Task: estimate the PET-OMat-S (machine-learned potential) result for Al1 Ga1 In1 P3 in Cm, monoclinic (remark: without LO-TO splitting).
Answer: highest Γ-point phonon frequency 413 cm⁻¹

Task: estimate the DFT (r2SCAN) result for Bi1 Li2 Nb1 O6 in R-3, rhombohedral (remark: without LO-TO splitting).
Answer: highest Γ-point phonon frequency 773 cm⁻¹

Q: What does SevenNet-0+D3(BJ) (machine-learned potential) give for O8 Sn7 Zn1 in Cm, monoclinic (remark: without LO-TO splitting)?
A: The highest Γ-point phonon frequency is 466 cm⁻¹.

Q: What does DFT (PBEsol) give for Ge4 Sc1 Ta1 in F222, orthorhombic (remark: without LO-TO splitting)?
A: The highest Γ-point phonon frequency is 326 cm⁻¹.